Calculated properties

formula; functional; calculated band-gap energy [eV]; experiment
wakefieldite (yttrium orthovanadate); DD-r2SCANH with spin-orbit coupling; 5.56; optical gap = 4.0 eV (absorption edge, approximate)